Computed values

Compound	Space group	Theory	Near-Fermi-level density of states (DOS, window half-width ≈ 0.2 eV) [states/eV per atom]
TlGaPAs	No. 160	PBEsol+D3(BJ)	0.038
ZnSb$_{2}$	No. 71	PBEsol	0.524